DFT results

1. MnP-type GePd, neutral N interstitial (N_i), 32-atom cell, Ge-rich: r2SCAN meta-GGA (remark: doubtful: it includes the strain energy of another functional's geometry) E_form 2.74 eV
2. Al4Au4BaTa (P4mm, no. 99), neutral Au-on-Al antisite defect (Au_Al) (site 2 of 3), 30-atom cell: DFT (PBE) average nearest-neighbor outward relaxation at the defect site 0.100 angstrom, largest displacement magnitude among host-lattice atoms 0.472 angstrom
3. CHf3N2 (P-3m1, no. 164), N-site O (O_N), 1 in 8: MACE-MPA-0 (machine-learned potential) energy of substitution -1.49 eV
4. rutile O2V(1 0 0), 6.9 Å film: DFT (PBEsol) (remark: doubtful) work function 5.66 eV; vs experiment: O2V (P21/c): work function 4.81 eV